{"compound": "Bi2InS4I", "space_group": "C2/m", "method": "r²SCAN+rVV10", "in-plane effective electron mass m*e,∥ [m₀]": 0.30, "density-of-states mass of conduction electrons [m₀]": 0.63, "NC (300 K) [cm^-3]": 1.3e+19, "energy distance from the lowest conduction band to the next [eV]": 0.48, "effective mass (holes) [m₀]": 1.2, "in-plane hole effective mass [m₀]": 0.87}
{"compound": "SnF4", "space_group": "P21/c", "method": "r²SCAN+rVV10", "in-plane effective electron mass m*e,∥ [m₀]": 0.62, "density-of-states mass of conduction electrons [m₀]": 0.63, "NC (300 K) [cm^-3]": 1.2e+19, "energy distance from the lowest conduction band to the next [eV]": 3.73, "effective mass (holes) [m₀]": 8.7, "in-plane hole effective mass [m₀]": 9.1}
{"compound": "triclinic C₁₂H₁₃O₉Rb", "space_group": "P1̄, No. 2", "method": "r²SCAN+rVV10", "in-plane effective electron mass m*e,∥ [m₀]": 13, "density-of-states mass of conduction electrons [m₀]": 9.5, "NC (300 K) [cm^-3]": 7.4e+20, "energy distance from the lowest conduction band to the next [eV]": 0.01, "effective mass (holes) [m₀]": 15, "in-plane hole effective mass [m₀]": 15}
{"compound": "ScPoI", "space_group": "Pmmn", "method": "r²SCAN+rVV10", "in-plane effective electron mass m*e,∥ [m₀]": 0.63, "density-of-states mass of conduction electrons [m₀]": 1.7, "NC (300 K) [cm^-3]": 5.4e+19, "energy distance from the lowest conduction band to the next [eV]": 0.00, "effective mass (holes) [m₀]": 0.36, "in-plane hole effective mass [m₀]": 0.24}
{"compound": "monoclinic DyBiBr₆", "space_group": "C2, No. 5", "method": "r²SCAN+rVV10", "in-plane effective electron mass m*e,∥ [m₀]": 2.5, "density-of-states mass of conduction electrons [m₀]": 5.3, "NC (300 K) [cm^-3]": 3e+20, "energy distance from the lowest conduction band to the next [eV]": 0.04, "effective mass (holes) [m₀]": 2.0, "in-plane hole effective mass [m₀]": 1.9}
{"compound": "monoclinic PdAuF₆", "space_group": "P2₁/c, No. 14", "method": "DFT-r2SCAN", "in-plane effective electron mass m*e,∥ [m₀]": 2.7, "density-of-states mass of conduction electrons [m₀]": 6.0, "NC (300 K) [cm^-3]": 3.7e+20, "energy difference from the first conduction band to the next with the same spin [eV]": 0.92, "effective mass (holes) [m₀]": 1.8, "in-plane hole effective mass [m₀]": 1.2}
{"compound": "triclinic BaAu₂F₁₂", "space_group": "P1, No. 1", "method": "r²SCAN+rVV10", "in-plane effective electron mass m*e,∥ [m₀]": 5.7, "density-of-states mass of conduction electrons [m₀]": 6.1, "NC (300 K) [cm^-3]": 3.8e+20, "energy distance from the lowest conduction band to the next [eV]": 0.07, "effective mass (holes) [m₀]": 8.6, "in-plane hole effective mass [m₀]": 9.2}
{"compound": "CdAtBr", "space_group": "P21/m", "method": "r²SCAN+rVV10", "in-plane effective electron mass m*e,∥ [m₀]": 0.21, "density-of-states mass of conduction electrons [m₀]": 0.22, "NC (300 K) [cm^-3]": 2.5e+18, "energy distance from the lowest conduction band to the next [eV]": 0.73, "effective mass (holes) [m₀]": 0.60, "in-plane hole effective mass [m₀]": 0.46}
{"compound": "monoclinic CoMn₅O₁₂", "space_group": "C2/m, No. 12", "method": "r²SCAN+U+rVV10", "in-plane effective electron mass m*e,∥ [m₀]": 2.2, "density-of-states mass of conduction electrons [m₀]": 3.3, "NC (300 K) [cm^-3]": 1.5e+20, "energy difference from the first conduction band to the next with the same spin [eV]": 0.01, "absolute energy difference between the majority- and minority-spin conduction band edges [eV]": 0.08, "effective mass (holes) [m₀]": 5.1}
{"compound": "monoclinic SnON", "space_group": "C2/m, No. 12", "method": "r²SCAN+rVV10", "in-plane effective electron mass m*e,∥ [m₀]": 0.69, "density-of-states mass of conduction electrons [m₀]": 2.2, "NC (300 K) [cm^-3]": 7.9e+19, "energy distance from the lowest conduction band to the next [eV]": 0.49, "effective mass (holes) [m₀]": 1.0, "in-plane hole effective mass [m₀]": 0.74}
{"compound": "SnGe3Se4", "space_group": "Pmn21", "method": "r²SCAN+rVV10", "in-plane effective electron mass m*e,∥ [m₀]": 0.49, "density-of-states mass of conduction electrons [m₀]": 0.78, "NC (300 K) [cm^-3]": 1.7e+19, "energy distance from the lowest conduction band to the next [eV]": 0.91, "effective mass (holes) [m₀]": 0.57, "in-plane hole effective mass [m₀]": 0.83}
{"compound": "monoclinic C₄H₈CuN₂O₆", "space_group": "P2₁/c, No. 14", "method": "r²SCAN+rVV10", "in-plane effective electron mass m*e,∥ [m₀]": 7.6, "density-of-states mass of conduction electrons [m₀]": 9.2, "NC (300 K) [cm^-3]": 7e+20, "energy difference from the first conduction band to the next with the same spin [eV]": 2.24, "effective mass (holes) [m₀]": 18, "in-plane hole effective mass [m₀]": 16}
{"compound": "monoclinic C₃₂H₂₀Co₂N₂O₈", "space_group": "C2/m, No. 12", "method": "r²SCAN+rVV10", "in-plane effective electron mass m*e,∥ [m₀]": 3.5, "density-of-states mass of conduction electrons [m₀]": 3.6, "NC (300 K) [cm^-3]": 1.7e+20, "energy distance from the lowest conduction band to the next [eV]": 0.32, "effective mass (holes) [m₀]": 21, "in-plane hole effective mass [m₀]": 14}
{"compound": "triclinic LiClF", "space_group": "P1̄, No. 2", "method": "r²SCAN+rVV10", "in-plane effective electron mass m*e,∥ [m₀]": 14, "density-of-states mass of conduction electrons [m₀]": 10, "NC (300 K) [cm^-3]": 8.2e+20, "energy distance from the lowest conduction band to the next [eV]": 3.50, "effective mass (holes) [m₀]": 11, "in-plane hole effective mass [m₀]": 7.9}
{"compound": "monoclinic MgSc₂I₆", "space_group": "C2/m, No. 12", "method": "r²SCAN+rVV10", "in-plane effective electron mass m*e,∥ [m₀]": 1.2, "density-of-states mass of conduction electrons [m₀]": 6.1, "NC (300 K) [cm^-3]": 3.8e+20, "energy difference from the first conduction band to the next with the same spin [eV]": 0.18, "effective mass (holes) [m₀]": 2.6, "in-plane hole effective mass [m₀]": 3.0}
{"compound": "monoclinic ThSe₃", "space_group": "P2₁/m, No. 11", "method": "r²SCAN+rVV10", "in-plane effective electron mass m*e,∥ [m₀]": 0.33, "density-of-states mass of conduction electrons [m₀]": 1.3, "NC (300 K) [cm^-3]": 3.7e+19, "energy distance from the lowest conduction band to the next [eV]": 0.21, "effective mass (holes) [m₀]": 2.6, "in-plane hole effective mass [m₀]": 1.9}